First-principles data

- monoclinic gallium oxide, V<sub>Ga</sub>, at the Ga site with 4 O neighbors (average distance 1.84 Å), spin moment 3 μB in the +2 charge state and 2 μB in the +1 charge state: r2SCAN (remark: the same atoms are lower as another defect; the spin is unsure; one charge would lose its carrier to a band; such energies were too low in their lab check) vertical emission energy if radiative (electron capture at charge +2) 1.48 eV
- monoclinic ZrO2 [P21/c], Si on Zr's site, net spin 1 μB at charge -1 and 0 μB at charge -2: HISS (remark: a lower electronic state was found; the host also self-traps holes; such values missed their lab check) vertical emission energy if radiative (hole capture at charge -2) 4.35 eV